First-principles data

formula  space group  system  method  remark  result  measured
Li3AsSe4  P-43m  -  BEEF-vdW  without LO-TO splitting  highest Γ-point phonon frequency 543 1/cm  -
Y2ScInN4  Fmmm  -  HSE06 hybrid DFT  -  crystal density 6.174 g/cm3; mean NN distance 2.325 angstrom; a-axis length 6.708 angstrom; unit-cell parameter b 9.519 angstrom; c-axis length 13.26 angstrom  -
ordered MgS0.25Se0.75  P3m1  -  HSE03  -  calculated band gap 3.58 eV  -
Al6P4SbAs  C222  -  HSE06 hybrid DFT  -  calculated band gap 1.80 eV  -
Hf1 S8 Sn1 V2  P2/m  -  r²SCAN+D3(BJ)  -  electronic density of states near the Fermi level (within about 0.4 eV) 0.378 states/eV per atom; spin polarisation of the electronic states near the Fermi level 79.42 %; largest local magnetic moment (spin contribution) 1.234 Bohr magnetons  -
Cl2 F3 I1 Si1  Cmce  P = 0.5 GPa  r²SCAN+D3(BJ)-ATM  -  mean atomic volume 21.8 Å3/atom  -
Al2 As1 In2 P5  I-4m2  -  MACE-MPA-0 (machine-learned potential)  doubtful: it relaxed to a cell whose proportions differ from the given one's by over 8%  mean atomic volume 23.6 Å3/atom  -
URhAl  P-62m  -  N12  -  electronic density of states near the Fermi level (within about 0.2 eV) 1.679 states/eV per atom; spin polarisation of the electronic states near the Fermi level 54.22 %; largest local magnetic moment (spin contribution) 1.929 Bohr magnetons  ordered moment 0.94 μB (ZrNiAl type, for U, polarized neutron diffraction)
MoP2  Cmc21  at 6 GPa  DFT (PBEsol)  -  electronic density of states near the Fermi level (within about 0.2 eV) 0.159 states/eV per atom  -
O2 Si1  P21  -  DD-RSH-CAM  -  calculated band gap 10.78 eV  O2 Si1 (phase not stated): band gap 9.0 eV (indirect)
Co7 Fe2 Pt3  Cm  under biaxial strain of -2% in the (001) plane  EAM (force field)  -  mean atomic volume 11.6 Å3/atom  -
D022 VAl3  I4/mmm  -  HSEsol  -  calculated band gap 0.00 eV  -